Calculations on the reaction RuOF4* + Al* → RuOF3* + AlF* on Ru(0001) with RPBE//rev-vdW-DF2 (remark: this method puts whole depositions too far uphill) yield a reaction energy (each species adsorbed separately) of -2.48 eV.

Calculations on the etch step *MoCl + *Cl → MoCl2(g) (the Mo is an adatom, and takes Cl from the terrace) on Mo(110) with 3.6 Cl per nm² on its terrace (1.12 nm² cell) with r²SCAN+rVV10 (remark: not checked against measurements) yield a reaction energy (to the adsorbed products, before desorption) of 0.17 eV and a reaction energy (to the adsorbed product in its lowest form found) of -0.16 eV.